Calculated properties

beta-mercury sulfide in F4̄3m, (110) slab, 22.9 Å film | DFT (PBEsol) | electron affinity 5.38 eV
tetragonal lanthanum copper oxysulfide (LaCuOS) in P4/nmm, (100) slab, 8.0 Å film | r2SCAN+D4 | electron affinity 2.19 eV
K2NiF4-type Ba₂ZrO₄, (001) slab, 6.7 Å film | vdW-DF-cx | electron affinity 0.39 eV
HfSn2S4Se2, neutral Sn vacancy (next to 3 S and 3 Se) in a sheet, 27-atom cell | DFT (PBE) (remark: doubtful) | electron affinity 5.49 eV